{"compound": "W2C", "space_group": "P-31m", "method": "MS-PBEl", "electronic density of states near the Fermi level (within about 0.4 eV) [states/eV per atom]": 0.540}